Computed values

Within optB88-vdW//rev-vdW-DF2, the reaction MoH2(cyclo[CCHCHCHCH])(Cp)* → MoH2(Cp)* + cyclo[CCHCHCHCH]* on Mo(110) (remark: the same calculation in rev-vdW-DF2 missed its lab check) is found to have a forward barrier E_a,fwd, referenced to the adsorbed reactant of 0.75 eV.
Within optB88-vdW//rev-vdW-DF2, CH3CH2CHC* dissociation into CH3CHCHC* and H* on the Si-terminated C49-TiSi2(021) surface (a < c < b) (remark: the same calculation in rev-vdW-DF2 missed its lab check) is found to have a forward barrier E_a,fwd, referenced to the adsorbed reactant of 0.87 eV.
the reaction cyclo[CH(O)CHCHCHCHCH]* → cyclo[CCHCH(O)CHCHCH]* + H* on Ru(10-15) was studied in rev-vdW-DF2 (remark: this method missed its lab check), where its forward barrier E_a,fwd, referenced to the adsorbed reactant equals 0.71 eV.
CH2CC(ads) → CHCC(ads) + H(ads) on the Cu(111) surface was studied in RPBE//rev-vdW-DF2, where its forward barrier E_a,fwd, referenced to the adsorbed reactant equals 1.54 eV.
Within RPBE//rev-vdW-DF2, CH2CC(ads) → CHCC(ads) + H(ads) on the Rh(211) surface is found to have a forward barrier E_a,fwd, referenced to the adsorbed reactant of 1.05 eV.
AlHCl2(ads) → AlCl2(ads) + H(ads) on NiAl(110) with mixed Al/Ni termination was studied in optB88-vdW//rev-vdW-DF2 (remark: the same calculation in rev-vdW-DF2 missed its lab check), where its forward barrier E_a,fwd, referenced to the adsorbed reactant equals 0.07 eV and its apparent activation barrier, referenced to the gas-phase reactant equals -1.78 eV.
Within r²SCAN+rVV10//rev-vdW-DF2, the reaction Ir(Cp)* → Ir* + (Cp)* on Ir(111) precovered with 5.8 O per nm² (cell cross-section 1.03 nm^2) (remark: the same calculation in rev-vdW-DF2 missed its lab check on clean surfaces' barriers; DFT didn't follow the whole path) is found to have a forward barrier E_a,fwd, referenced to the adsorbed reactant of 2.30 eV, a reverse activation barrier from the separately adsorbed products of 1.87 eV and a ΔΔE_TS (covered − clean, each vs. gas phase) of 1.35 eV.
the reaction C2H4* → CH2CH* + H* on Mo/N-terminated β-Mo2N(001) was studied in rev-vdW-DF2 (remark: this method missed its lab check), where its forward barrier E_a,fwd, referenced to the adsorbed reactant equals 0.57 eV and its apparent activation barrier, referenced to the gas-phase reactant equals -0.96 eV.